rock-salt magnesium monoxide, pair made of Mg-site Na and Mg-site Ti (Na_Mg–Ti_Mg), charge 0, spin 1/2, about Cs symmetry, nucleus: Mg with 6 O at 2.08 to 2.13 Å, 2.98 Å from the atom with the most spin, mean of 2 alike by HSE06 hybrid DFT (remark: the isotropic part lacks core polarization) → isotropic part of the ²⁵Mg hyperfine tensor -0.45 MHz, anisotropic ²⁵Mg hyperfine coupling constant b (A∥ = a + 2b) -0.16 MHz